{"formula": "NbIr3 on AlGaN2 (000-1)", "xc": "r²SCAN with HSE06 band edges", "remark": "this method failed its lab check", "n-type barrier height [eV]": 1.45, "p-type barrier height [eV]": 2.73}
{"formula": "Mg (0001) contact to HfSe2 monolayer", "xc": "r²SCAN+rVV10", "rigid work of separation [J m-2]": 0.529, "vertical distance between the monolayer and the surface [Å]": 2.695, "WF of the contact [eV]": 3.934, "change in vacuum level upon adsorption of the 2D material [eV]": 0.926}
{"formula": "Cmmm BiTi8O7(010) on P42/mnm TaO2(100)", "xc": "r²SCAN+rVV10", "separation work [J m-2]": 1.83, "shortest interatomic distance across the interface [Å]": 1.92, "interfacial contact potential [eV]": -1.47}
{"formula": "cubic ZnS (110) with a ZnSiO3 (100) overlayer", "xc": "r²SCAN+rVV10 with HSE06 band edges", "valence band lineup (ZnSiO3 measured from ZnS) [eV]": -1.82, "conduction band lineup (ZnSiO3 measured from ZnS) [eV]": 0.33}
{"formula": "TiSi on Si(001), with segregated Mo", "xc": "DFT-r2SCAN", "interface energy [J m-2]": 1.31}
{"formula": "Zr3Si2 on Si(001), with segregated Te", "xc": "DFT-r2SCAN", "interface energy [J m-2]": 0.90}
{"formula": "film of Ag (111) on VC (110)", "xc": "r²SCAN+rVV10", "interface distance d_int [Å]": 2.08}
{"formula": "Ba2TiSi2O8 (100) with a KLaS2 (10-11) overlayer", "xc": "r²SCAN+rVV10 with HSE06 band edges", "valence band lineup (KLaS2 measured from Ba2TiSi2O8) [eV]": 2.46, "conduction band lineup (KLaS2 measured from Ba2TiSi2O8) [eV]": 0.04}